First-principles data

r²SCAN molecular dynamics predicts that the recoil ejection of Cl from the surface of m-HfO2(-111) + 0.8 HCl nm⁻² (added to the bare surface) (outermost Cl atom with 3 Cl-Hf bonds to the surface, 6.194 eV recoil along the outward surface normal, 1.31 nm² cell, 0 K, single trajectory) has a ΔE_pot(t = 8.8 fs) of 0.55 eV, a ΔE_pot(t = 19.3 fs) of 1.46 eV, a ΔE_pot(t = 29.8 fs) of 2.15 eV, a ΔE_pot(t = 40.3 fs) of 2.64 eV and a ΔE_pot(t = 52.3 fs) of 3.05 eV.
r²SCAN molecular dynamics predicts that one impact of a neutral 25 eV Br atom on a-Si3N4 with F and NH (rearranged structure) (normal incidence, aimed 0.1 Å from the highest Si atom, on a line passing 0.69 Å from an F 0.6 Å above the top and 0.10 Å from an Si 0.8 Å below the top, slab at 0 K, depths below the host's highest atom, negative above it) (remark: one trajectory, not a mean; a learned potential made the glass) has a ΔE_pot(t = 1.2 fs) of -0.07 eV, a ΔE_pot(t = 9.3 fs) of -0.07 eV, a ΔE_pot(t = 17.4 fs) of 0.41 eV, a ΔE_pot(t = 25.5 fs) of 3.60 eV, a ΔE_pot(t = 29.2 fs) of 4.96 eV and a ΔE_pot(t = 35.3 fs) of 3.85 eV.
r²SCAN molecular dynamics gives one impact of a neutral 25 eV Ar atom on Si(100)-(2×1), with one OH and one H on each dimer, and every OH on the same side of the row (incident along the normal, aimed at a point 0.1 Å from the highest Si atom, on a line that passes 0.97 Å from H 2.0 Å above the top and 0.73 Å from O 1.5 Å above the top, slab at 0 K, depths below the host's highest atom, negative above it) (remark: the total energy wasn't well conserved; one trajectory, not a mean) a ΔE_pot(t = 39.3 fs) of 5.62 eV, a ΔE_pot(t = 53 fs) of 9.66 eV, a ΔE_pot(t = 128.1 fs) of 17.11 eV, a ΔE_pot(t = 209.5 fs) of 14.40 eV, a ΔE_pot(t = 247.2 fs) of 13.00 eV and a ΔE_pot(t = 313.6 fs) of 13.33 eV.